{"formula": "MoSbF", "sg": "P-6m2", "xc": "LDA", "D(E) averaged from about 0.2 eV below to about 0.2 eV above EF [states/eV per atom]": 0.887, "spin polarisation of the electronic states near the Fermi level [%]": 36.07, "maximum site-projected spin moment [μB]": 1.346}
{"formula": "ordered Ba0.25Sr0.75Pb", "sg": "Cm, monoclinic", "case": "(001)-plane biaxial strain: +0.5%", "xc": "GGA-PBE", "a [Å]": 10.42, "unit-cell parameter b [Å]": 9.526, "unit cell dimension c [Å]": 6.799, "crystal density [g/cc]": 6.543, "average nearest-neighbor distance ⟨dNN⟩ [Å]": 3.354, "shortest Pb–X distance (X in the first shell) [Å]": 3.151}
{"formula": "Al3In3P4As2", "sg": "Cm, monoclinic", "case": "(010)-plane biaxial strain: +1.6%", "xc": "PBE+D3(BJ)", "calculated minimum vertical band gap [eV]": 1.161}
{"formula": "SnHfS4", "sg": "Imma, orthorhombic", "xc": "GGA-PBE", "average electron effective mass [m0]": 0.18}
{"formula": "Zr2LaNaO6", "sg": "Pmma, orthorhombic", "case": "(010)-plane biaxial strain: +3.6%", "xc": "r²SCAN", "a [Å]": 5.975, "unit-cell parameter b [Å]": 7.988, "unit cell dimension c [Å]": 5.937, "crystal density [g/cc]": 5.161, "average nearest-neighbor distance ⟨dNN⟩ [Å]": 2.170, "shortest O–X distance (X in the first shell) [Å]": 2.021}
{"formula": "AuInO2", "sg": "P3m1", "xc": "GGA-PBEsol", "remark": "doubtful", "formation energy per atom [eV per atom]": -0.47}
{"formula": "Zr2TiHfO8", "sg": "I-42m, tetragonal", "case": "(001)-plane biaxial strain: +1.5%", "xc": "GGA-PBEsol", "mean atomic volume [A^3/atom]": 11.1}
{"formula": "SnPb2S2Te", "sg": "Immm, orthorhombic", "case": "(001)-plane biaxial strain: -3%", "xc": "PET-OMat-S (machine-learned potential)", "mean atomic volume [A^3/atom]": 27.9}